PBE+D3(BJ) run on In4Ga2Al2SbAs7 [Amm2] finished: formation energy from the elements = -0.2 eV atom⁻¹
PBE run on ordered Si0.125Ge0.875 [R3] finished: formation energy from the elements = 0.2 eV atom⁻¹
MACE-MPA-0 (machine-learned potential) run on HfSe4Sn [Pc] (remark: doubtful: it relaxed to a cell whose proportions differ from the given one's by over 8%) finished: formation energy from the elements = -0.7 eV atom⁻¹
BLYP run on Sc3Ga5BAl3N12 [P31m] (remark: doubtful: it includes the strain energy of another functional's geometry) finished: formation energy from the elements = -1.1 eV atom⁻¹
PBEsol+D3 run on Br4Cd3Cl2 [P-1] (remark: doubtful: it includes the strain energy of another functional's geometry) finished: formation energy from the elements = -1.1 eV atom⁻¹
PET-OMAD-S (machine-learned potential) run on Al3As3GaP [R3m] finished: formation energy from the elements = -0.4 eV atom⁻¹
PET-OMAD-S (machine-learned potential) run on GeMg14N12Si [I222] finished: formation energy from the elements = -0.8 eV atom⁻¹
PBE+D3(BJ) run on Sn2GeTe6, sheet (remark: doubtful: it includes the strain energy of another functional's geometry) finished: formation energy from the elements = 0.1 eV atom⁻¹